Simulation summary

According to LAK with a full core hole on r²SCAN geometries, an O atom (neighbours Ga at 1.90 Å (which has 4 O), Ga at 1.91 Å (5 O), In at 2.18 Å (5 O)) in amorphous multicomponent oxide with In, Ga and Zn cations in a mole ratio of 1:4:1 (pristine structure from quench run 5, 1 eV line broadening, absolute energy scale set by the measured peak of ZnO) (remark: such values missed their lab check; a learned potential made the glass) has an oxygen K-edge photoabsorption onset (defined by σ reaching 0.25 Mb) of 532.22 eV, an intensity-weighted mean energy of the O K-edge absorption (528–548 eV) of 538.52 eV, an O K-edge XAS peak position (1st of 3 peaks) of 534.4 eV, an O K-edge NEXAFS peak energy (2nd peak out of 3) of 540.7 eV and an O K-edge XANES peak position (peak 3 of 3) of 544.9 eV.

According to optB88-vdW//rev-vdW-DF2, the reaction Al(MeCp)* → Al* + (MeCp)* on Al-terminated D023-ZrAl3(110) (remark: the same calculation in rev-vdW-DF2 missed its lab check; DFT didn't follow the whole path) has an activation energy from the adsorbed reactant of 0.63 eV and an E_TS − E(gas-phase reactant) of -1.21 eV.

According to HISS, tungsten at an interstitial site (W_i) in sapphire (alumina) (spin state with total moment 2 μB for defect charge +2 and 1 μB for defect charge +1) has a ΔQ (+2/+1) of 1.02 amu^½ Å and a max. atomic displacement, +2/+1 of 0.07 Å.

At the B2GP-PLYP-D3(BJ)//ωB97X-D3(BJ) level, the gas-phase dissociative electron attachment e⁻ + NbPhF4 → NbF4 + Ph⁻ (remark: not checked against measurements) shows a thermodynamic threshold energy at 0 K of 1.92 eV.

At the r2SCAN level, Tl replacing Si at the 90° Lomer dislocation in silicon (Si) (No. 227) (Burgers vector 1/2⟨110⟩, line along ⟨110⟩, glide plane (001), core structure: 5/7 ring, one defect per 15.4 Å of line) (remark: the crystal between the cell's cores is strongly sheared) shows a d_NN(Tl) at the dislocation core, q = -1 of 2.63 Å, a Löwdin atomic charge of Tl at the dislocation core (defect charge state -1) of -0.18 e, a separation between the most favourable binding site and the centre of the dislocation core in charge state -1 of 3.0 Å and an excess Voronoi cell volume in the defect-free core at its preferred segregation site (charge state -1) of 20.7 %.

At the r²SCAN on r²SCAN+rVV10 geometries level, a C atom (bonded to 3 H and Pt; one of 3 alike) of intact adsorbed Pt(MeCp)Me3 on adsorbate-free Ru (0001) facet (coverage 0.99 × 10¹⁴ cm⁻²) (remark: partly dissociated, with a bond stretched by over 18%; at best metastable, as a reacted form is lower) shows a ground-state Bader charge of C of -0.23 e, a Bader charge on C in the core-hole state, including the charge of the hole of -1.11 e, an extra electrons in the adsorbate's Bader volumes with the core hole relative to the ground state (overestimate of charge transfer) of 0.67 and a range of initial-state C 1s core-level shifts among like atoms (max − min) of 0.39 eV.

At the HSE06 ΔSCF on r²SCAN+rVV10 geometries level, a surface O atom (bonded to H and Hf, and to Si of the adsorbate; 0.3 Å above the adsorbate-free surface's top heavy atom) beside intact adsorbed SiMeCl3 on hydroxyl-covered monoclinic HfO2(-111) with OH densities of 2.3 nm⁻² (terminal) and 2.3 nm⁻² (bridging) (coverage 0.76 × 10¹⁴ cm⁻²) (remark: its lab check passed, but had no case like this; at best metastable, as a reacted form is lower) shows an O 1s core-level binding energy (CLBE, from the surface's pre-adsorption vacuum level, aligned to one measured peak) of 538.21 eV and an O 1s core-level shift with respect to the substrate line of 3.01 eV.

At the binary-encounter-Bethe (BEB) theory on G0W0 levels//ωB97X-D3(BJ) level, gaseous AlCl2(OH) (name: dichloro(hydroxo)aluminium) (remark: not checked against measurements) shows a total cross section for ionization by electron impact at 15 eV of 1.11 Å², a total cross section for ionization by electron impact at 20 eV of 3.75 Å², a total cross section for ionization by electron impact at 30 eV of 7.35 Å², a total cross section for ionization by electron impact at 50 eV of 10.3 Å², a total cross section for ionization by electron impact at 70 eV of 10.9 Å² and a total cross section for ionization by electron impact at 100 eV of 10.6 Å².

At the r²SCAN+rVV10//rev-vdW-DF2 level, IrCl(CO)3 adsorbed on Zn-precovered Ir(111) with 15.5 Zn atoms per nm² (supercell area of 1.03 nm²) (remark: the same calculation in rev-vdW-DF2 missed its lab check on clean surfaces; it may split as it lands) shows a ΔE_ads (negative for stable adsorption) of -1.82 eV.

According to r²SCAN+rVV10, diamond(111), with one H on each top C atom, after adsorbing 18.3 O per nm² (0.88 nm² supercell) has a mean atomic charge (Bader) of added O coordinated by 1 C and 1 H atoms of -1.16 e, a mean O-C bond length for added O bonded to 1 C and 1 H of 1.417 Å and a mean O–H distance for added O bonded to 1 C and 1 H of 0.993 Å.

At the DD-r²SCAN level, the aluminum–silver complex (AlZn–AgZn) in wurtzite zinc oxide (No. 186) (minimum-energy configuration at every charge state) (remark: not checked against measurements) shows a lowest principal elastic dipole moment at charge 0 (positive sign: defect expands the lattice) of 3.2 eV, an intermediate eigenvalue of the elastic dipole tensor in charge state 0 (positive for lattice expansion) of 3.4 eV and a maximum eigenvalue of the elastic dipole tensor P_ij for q = 0 (positive = expansive) of 4.8 eV.

According to RPBE//r²SCAN+rVV10, the reaction O(surface) + H2S(g) → S(surface) + H2O(g) on initially bare rutile GeO2(110), after replacing 3.7 O per nm² by S (1.07 nm² cell) (remark: not checked against measurements; a rebuilt layer, which a real surface needn't reach; sensitive to the slab's thickness) has a mean energy of reaction for building up this coverage from zero of 0.04 eV and an average reaction energy from 2.8 per nm² to this coverage of -0.58 eV.

According to ωB97X-D3(BJ), gaseous MoF5(NiPr2) (name: (diisopropylamido)pentafluoromolybdenum) has a zero point energy (ZPE) of 5.711 eV.

According to BEEF-vdW on rev-vdW-DF2 geometries, an ordered monolayer of the carboxylic acid C12H25NO2 (R-COOH → RCOO* + ½ H2, R = 11-aminoundecyl) on Cu(100) (clean surface) (remark: not checked against measurements; a small difference, which magnifies errors) has a reaction energy per additional molecule as coverage goes from 3.94 to 4.51 nm⁻² (negative if favourable) of -3.0 eV and a reaction energy per additional molecule as coverage goes from 4.51 to 5.26 nm⁻² (negative if favourable) of 0.1 eV.

According to LAK on r²SCAN geometries, an H atom (neighbours Zn at 1.62 Å (which has 3 O), Ga at 1.70 Å (3 O); nearest O at 2.49 and 2.58 Å; H at 2.08 Å) at an O vacancy holding two H (charge 0; as two H on metals; the missing O was bonded to 2 Ga and 1 Zn; nearest metals Ga at 1.7 Å, Ga at 2.0 Å, Zn at 2.4 Å, Zn at 3.0 Å and Zn at 3.3 Å) in amorphous GaZnO_x (Ga/Zn = 1/1) (remark: such values missed their lab check, which had only other elements; a learned potential made the glass) has a ²H quadrupole coupling constant C_Q of 0.090 MHz and an asymmetry parameter η of the electric field gradient tensor of 0.21.

At the RPBE level, Ga2O3 (R-3c) (corundum-type structure, in tension along [0001], other stresses relaxed) shows a σ_true (tension, ε = 1%) of 2.60 GPa, a σ_true (tension, ε = 2.5%) of 6.48 GPa, a σ_true (tension, ε = 5%) of 12.9 GPa, a σ_true (tension, ε = 7.5%) of 19.0 GPa and a σ_true (tension, ε = 10%) of 24.8 GPa.

At the ωB97M-V/C-PCM//B3LYP-D4 level, Si-Cl bond scission by HF in the halogen-etched Si model cluster Si(SiH3)3-Cl in water (3 additional explicit H₂O, etchant at 1 mol L⁻¹, associative reaction path) (remark: this method missed its lab check; the change with temperature is unreliable; a lower path may exist) shows a log10 of the Eyring rate constant per bond (s⁻¹) at 80 °C and 1 M etchant of 6.5.

According to G0W0@ωB97X-D3(BJ)//ωB97X-D3(BJ), gaseous PbOCl (name: chlorooxolead) (remark: not checked against measurements) has an E_B of occupied level 1 (numbered from the HOMO, degenerate levels grouped) of 10.4 eV, an E_B of occupied level 2 (numbered from the HOMO, degenerate levels grouped) of 10.7 eV, an E_B of occupied level 3 (numbered from the HOMO, degenerate levels grouped) of 10.8 eV, an E_B of occupied level 4 (numbered from the HOMO, degenerate levels grouped) of 11.4 eV, an E_B of occupied level 5 (numbered from the HOMO, degenerate levels grouped) of 11.4 eV and an E_B of occupied level 6 (numbered from the HOMO, degenerate levels grouped) of 11.5 eV.

According to rev-vdW-DF2, an ordered monolayer of the thiol C12H26S (R-SH → RS* + ½ H2, R = dodecyl) on Al(111) (clean surface) (1-molecule cell, 4.84 molecules/nm²) has a count of tail torsion angles in the gauche state of 0 per cell, a mean number of adsorbate–substrate bonds of 2 per molecule and an average S–Al bond length (molecule–surface) of 2.45 Å.

At the r2SCAN level, MgZnO2 (Pmc21) with 12.5% of the Zn sites occupied by Mo (2.6×10²¹ cm⁻³) (ordered alloy host, neutral periodic dopants, undoped r2SCAN lattice kept, Wyckoff site symmetry m, no SOC) (remark: not checked against measurements; the host is distorted throughout the cell; another form is close in energy, and other methods may prefer it; the conduction band edge is ill-defined) shows a doping-induced energy shift of the lowest sublevel of the split minority-spin conduction band minimum of -1.445 eV, a spectral weight, lowest split CBM level (minority spin) of 33 %, a doping-induced conduction-band-edge shift ΔE_c for the second-lowest split component (minority spin) of 1.206 eV, a CBM spectral weight in the second lowest of its split levels (minority spin) of 40 %, a doping shift of the third-lowest level of the split conduction-band edge in the minority-spin channel of 1.890 eV and a share of spectral weight in the third-lowest sublevel of the split CBM, minority spin of 11 %.

At the HISS level, O_i near the SiO2/Si0.75Ge0.25(110) interface, Si0.75Ge0.25 strained to Si (0.3 Å into the Si0.75Ge0.25 from interface 1, bonded to 2 Si at charge 0, bonded to 2 Si at charge -2, Fermi level at the VBM of Si0.75Ge0.25, against O2 molecules) (remark: one site in one model; not checked against measurements) shows a defect formation energy E_f for q = 0 of -4.23 eV and a defect formation energy E_f for q = -2 of 1.52 eV.

At the r²SCAN+rVV10 level, Cl/Ta(110) with 9.8 Cl atoms nm⁻² adsorbed on the originally clean surface (0.92 nm² supercell) (remark: this method missed its lab check on level shifts) shows a work function of 4.00 eV and a modification-induced work function change, ΔΦ of -0.94 eV.

At the r²SCAN ΔSCF on HSE06 geometries level, an O atom (bonded to 1 Si at 1.58 Å and 1 Hf at 2.00 Å with an angle of 125°; 3.7 Å from the defect's centre; 0.7 Å into the amorphous SiO2 from the interface) at an O vacancy with added 2 F (charge 0; 0.7 Å into the orthorhombic Hf0.5Zr0.5O2 from the interface) in a stack of (100)-oriented orthorhombic Hf0.5Zr0.5O2 on amorphous SiO2 (remark: atoms' shifts narrowly missed their lab check; one small model of the interface; the alloy is an ordered stand-in; includes this model's interface dipole) shows a ΔE_B(O 1s) relative to the mean defect-free o-Hf0.5Zr0.5O2 line of -0.39 eV.

At the PBE0-D3(BJ)/SMD//B3LYP-D4 level, aqueous-phase scission of the titanium–oxygen bond in Ti(OH)2F-OTi(OH)3 (a molecular model for TiO2) by H2O2 (whose oxygen–oxygen bond stays intact) (3 additional explicit water molecules, 1 M etchant, pathway in which the metal first binds the incoming group) (remark: this method missed its lab check; the change with temperature is unreliable; the metal has fewer neighbors than in many solids, so may react far more easily than its film; the metal may hold too few waters; ωB97M-V's barriers on metals are below measured ones; forms with a further bridge, which can be much lower, were left out) shows a log10 of the Eyring rate constant per bond (s⁻¹) at 80 °C and 1 M etchant of 6.9.

At the r2SCAN level, Si_Al near the a-Al2O3/a-SiO2 interface (at a depth of 0.1 Å in amorphous Al2O3 from interface 2, 4-fold coordinated by O) (remark: one site in one model; a metastable level in HSE06; includes a wider rearrangement of the stack; not converged with the cell's size; the same calculation in HSE06 missed its lab check) shows a Fermi level above the amorphous Al2O3 VBM at which charge states 0 and -1 have equal formation energy of 2.51 eV.

According to RPBE, an individual Sb atom on the (0001) surface of Ti (remark: the same calculation in r2SCAN+rVV10 missed its lab check on barriers) has a hopping barrier along the easiest diffusion direction of 0.044 eV.

According to r²SCAN+rVV10 + harmonic transition-state theory on rescaled r²SCAN geometries and vibrations, oxygen hopping between interstitial positions in niobium carbide (NbC) (No. 225) (O replacing C at rest, the C atom kicked out, gas reference H2O and H2 at 1 bar each, dilute, no compounds formed) (remark: not checked against measurements; the defect's cell may have distorted, which slightly raises its energy; reaching this path from the most stable site may cost more) has a log10 permeability in atoms/(m·s) at 100 °C of -46.2, a log10 permeability in atoms/(m·s) at 400 °C of -16.5 and a log10 permeability in atoms/(m·s) at 800 °C of -2.6.

At the r2SCAN level, a Zn atom (bonded to 5 O; 2.56 Å from the defect) at interstitial H (charge -1; as a hydroxyl; nearest metals Zn at 2.3 Å, Zn at 2.6 Å, In at 2.7 Å, In at 2.7 Å and In at 3.0 Å) in amorphous InZnO_x (In/Zn = 5/1) (remark: not checked against measurements; a learned potential made the glass; it may ionize in a larger cell; metals trap two of the electrons, and in HSE06 such forms are almost never as stable as charge +1; includes a lasting rearrangement of the glass; without the cell's charged background, about 0.2 eV higher per unit of positive charge; with the core hole its sign may differ) shows an initial-state Zn 1s core-level binding energy shift relative to the Zn average in the defect-free film of -0.19 eV and a defect-induced initial-state shift in the Zn 1s binding energy of the same atom of -0.23 eV.

At the LAK on r²SCAN geometries level, an O atom (bonded to 3 In; 3.08 Å from the defect) at two interstitial H from a split H2 (charge 0; as one H on metal and a hydroxyl; the metals nearest to either H are In at 1.7 Å, In at 2.7 Å, In at 2.8 Å, In at 2.9 Å and In at 3.2 Å) in glassy In2O3 (remark: such values missed their lab check; a learned potential made the glass; includes a lasting rearrangement of the glass) shows a C_Q(¹⁷O) of 5.40 MHz.

According to r2SCAN, an O vacancy near the a-Al2O3/ZnO(11-20) interface (2.3-Å depth into ZnO relative to interface 1, bonded to 4 Zn atoms) (remark: one site in one model; the same calculation in HSE06 missed its lab check) has an effective correlation energy U (negative for negative-U behavior), charge state +1 of -0.50 eV.

According to r²SCAN+rVV10, the reaction Ge-Ge + NH3 → Ge-NH2 + H-Ge of one molecule with one Ge-Ge bond in GeSe with an amorphous structure (one 2.6 Å bond taken as representative, with the attacked Ge bonded to 3 Se and 1 Ge and the leaving Ge bonded to 2 Se and 1 Ge at angles of 94° and 103° to the bond) (remark: this method missed its lab check on reaction energies; a learned potential made the glass; the attacked bond doesn't fully break) has a ΔG of reaction at 25 °C, 1 bar per gas of 1.99 eV, a ΔG of reaction at 400 °C, 1 bar per gas of 2.60 eV and a ΔG of reaction at 900 °C, 1 bar per gas of 3.35 eV.

At the one-shot HSE06 on r²SCAN+rVV10 orbitals and geometries level, a free-standing (101) film of 6 cation layers cut from anatase (I41/amd) TiO2 (2×1 cell, bare, doped with 1 Ta for Ti and 1 N for O per 39 Å² cell, dopants in the second cation layer) (remark: not checked against measurements) shows a solution energy (taking up monoclinic TaON and giving off rutile TiO2) of 0.340 eV per Ta.